Q: What does r²SCAN-L give for Cu3VSe4 (Imm2)?
A: The density of electronic states g(E) within roughly 0.4 eV on either side of the Fermi level is 0.464 states/eV per atom.

Task: estimate the PBEsol result for NbMo2CrN2 (P4mm) (+3% biaxial strain in the (001) plane).
Answer: lattice parameter along the a axis 3.124 Å, unit-cell edge length c 7.424 Å, density 8.359 g/cm^3, average nearest-neighbour interatomic distance 2.047 Å, minimum distance from N to its nearest neighbors 1.972 Å and longest center-to-vertex distance in the N coordination polyhedron 2.218 Å

Q: What does vdW-DF-cx give for CsNa2BiSe4 (I-42m)?
A: The enthalpy of formation is -0.76 eV/atom.

Q: What does r²SCAN give for Bi12HfO20 (I23) (+3.6% biaxial strain in the (001) plane)?
A: The density is 8.745 g/cm^3, the average nearest-neighbour interatomic distance is 2.078 Å, the minimum distance from Bi to its nearest neighbors is 2.063 Å, the longest center-to-vertex distance in the Bi coordination polyhedron is 2.281 Å and the relative change in the (001) interplanar spacing is -1.448 %.

Q: What does HSE06 give for Pd2Te3 (R-3)?
A: The calculated energy band gap is 0.00 eV.

Task: estimate the PBEsol+DMFT result for VFeCoNi (Pmmm) (on the lattice of VFeCoAg).
Answer: largest long-lived d-shell local moment in the paramagnetic state 1.214 μB, largest instantaneous d-shell magnetic moment 2.134 μB and mass enhancement factor 2.276

Q: What does HSE06 give for MgGeAs2 (I-42d) (at 2 GPa)?
A: The conduction-band effective mass is 0.11 m_e.

Q: What does PBEsol+DMFT give for BaPd2Ga (R-3m)?
A: The largest long-lived d-shell local moment in the paramagnetic state is 0.000 μB, the largest instantaneous d-shell magnetic moment is 0.599 μB and the mass enhancement factor is 1.006.

Task: estimate the r²SCAN result for Fe3Pd3Pt2Ni2 (Pm).
Answer: density of electronic states g(E) within roughly 0.2 eV on either side of the Fermi level 0.750 states/eV per atom, spin polarization near the Fermi level -57.79 % and largest single-site spin moment (m_max) 3.249 μB

Task: estimate the r²SCAN+SOC result for Ta3MoN2 (P3m1) (+1.5% biaxial strain in the (0001) plane).
Answer: average volume per atom 13.2 Å^3/atom

Q: What does LDA+U+SOC give for KVSe2O8 (C2/m) (on the lattice of KVS2O8)?
A: The net magnetic moment μ is 0.17 Bohr magnetons per atom.

Task: estimate the r²SCAN result for SnPSe (Immm) (remark: doubtful: it includes the strain energy of another functional's geometry).
Answer: enthalpy of formation 0.06 eV/atom